[DFT (r2SCAN)] antiperovskite Sr3PbO: E_f = -1.66 eV per atom
[PBEsol+D3(BJ)] hexagonal LaZn3PbSi (P63/mmc) (remark: doubtful: it includes the strain energy of another functional's geometry): E_f = -0.03 eV per atom
[SevenNet-l3i5+D3(BJ) (machine-learned potential)] rhombohedral AlInO3 (R3c): E_f = -2.33 eV per atom
[DFT (LDA)] hexagonal Na3Sb (P63/mmc): E_f = -0.45 eV per atom [experiment: formation enthalpy = -47.2 kcal/mol (Na3Bi type, 298 K)]
[DFT-PBEsol] orthorhombic TiNbO4 (Imm2): E_f = -2.81 eV per atom
[PET-MAD-S 1.6 (machine-learned potential)] CsScBr2Cl (P4/mmm): E_f = -2.05 eV per atom
[SevenNet-0 (machine-learned potential)] PtSSe (P3m1), sheet, 1 layer (remark: doubtful: it includes the strain energy of another functional's geometry): E_f = -0.35 eV per atom
[revPBE] hexagonal RuIr (P-6m2) (remark: doubtful: it includes the strain energy of another functional's geometry): E_f = -0.01 eV per atom
[DFT-PBEsol] orthorhombic FeCoB2 (Pmn21): E_f = -0.43 eV per atom
[DFT (r2SCAN)] cubic Cs2NbSbO6 (Fm-3m): E_f = -2.01 eV per atom
[SCAN] tetragonal ordered In0.5Ga0.25Al0.25Sb (P-4m2) (remark: doubtful: it includes the strain energy of another functional's geometry): E_f = -0.18 eV per atom
[DFT-PBEsol] Mg2SnGeN4 (Pc) (remark: doubtful): E_f = -0.54 eV per atom
[DFT-PBEsol] orthorhombic ordered In0.75Ga0.25As0.5Sb0.5 (Pmm2): E_f = -0.12 eV per atom
[DFT-PBE] monoclinic Ge2SnN4 (Pm): E_f = 0.21 eV per atom
[PBE+D3(BJ)] monoclinic NbWSe4 (C2/m), two-dimensional structure, 1L nanosheet: E_f = -0.58 eV per atom
[PET-OMAD-S (machine-learned potential)] Al2Cd (I4/mmm): E_f = 0.09 eV per atom
[DFT-PBEsol] trigonal Hf2TiC3 (P-3m1): E_f = -0.93 eV per atom
[PET-OMAD-S (machine-learned potential)] ordered In0.5Al0.125Ga0.375Se0.5Te0.5, two-dimensional structure: E_f = -0.35 eV per atom
[PBE+D3(BJ)] hexagonal Li3Bi (trilithium bismuthide) (P63/mmc): E_f = -0.57 eV per atom [experiment: Li3Bi (Fm-3m): formation enthalpy = -55.5 kcal/mol (298 K)]
[DFT (r2SCAN)] monoclinic ordered ZnIn0.5Al1.5O4 (Cm) (remark: doubtful: it includes the strain energy of another functional's geometry): E_f = -2.49 eV per atom
[DFT (LDA)] Sc2AlN3 (P21/m): E_f = -2.26 eV per atom
[DFT-PBEsol] rhombohedral InGaSbBi (R3m) (remark: doubtful): E_f = 0.04 eV per atom
[DFT-PBEsol] monoclinic Hf3Se5Te (Cm) (remark: doubtful: it includes the strain energy of another functional's geometry): E_f = -1.28 eV per atom
[DFT-PBEsol] TaTiSi2 (R-3m): E_f = -0.31 eV per atom